{"formula": "interstitial H in amorphous In-W-O with an In/W atomic ratio of 14/1", "case": "156-atom sample no. 6, Fermi level at the conduction band minimum, against ½H2", "xc": "HISS", "remark": "a learned potential made the glass; not checked against measurements", "min. E_f over sites (charge state +1) [eV]": -1.30, "ΔEf(q = -1) at the lowest-energy site, with q = -1 limited to the hydride [eV]": 0.53, "lowest formation energy over all sites for a hydroxyl next to two trapped electrons at charge -1 [eV]": 0.13}
{"formula": "interstitial H in amorphous Ga-Zn-O with an Ga/Zn atomic ratio of 1/1", "case": "162-atom sample no. 7, Fermi level at the conduction band minimum, against ½H2", "xc": "DFT-HSE06", "remark": "a learned potential made the glass; not checked against measurements; includes a lasting rearrangement of the glass", "lowest formation energy over all sites for a hydroxyl next to two trapped electrons at charge -1 [eV]": 0.36}
{"formula": "hydrogen interstitial in a-SnO₂", "case": "156-atom sample no. 5, Fermi level at the conduction band minimum, against ½H2", "xc": "DFT-HSE06", "remark": "a learned potential made the glass; not checked against measurements", "min. E_f over sites (charge state +1) [eV]": -1.69, "ΔEf(q = -1) at the lowest-energy site, with q = -1 limited to the hydride [eV]": 0.98, "lowest formation energy over all sites for a hydroxyl next to two trapped electrons at charge -1 [eV]": -0.32}
{"formula": "interstitial H in amorphous In-Si-Zn-O with an In:Si:Zn atomic ratio of 3:1:2", "case": "145-atom sample no. 6, Fermi level at the conduction band minimum, against ½H2", "xc": "DFT-r2SCAN", "remark": "a learned potential made the glass; not checked against measurements; includes a lasting rearrangement of the glass", "lowest formation energy over all sites for a hydroxyl next to two trapped electrons at charge -1 [eV]": 0.03}
{"formula": "interstitial H in amorphous In-Sn oxide (In:Sn = 5:1)", "case": "155-atom sample no. 2, Fermi level at the conduction band minimum, against ½H2", "xc": "DD-PBE0", "remark": "a learned potential made the glass; not checked against measurements; corrected for the glass's own relaxation", "min. E_f over sites (charge state +1) [eV]": -1.59}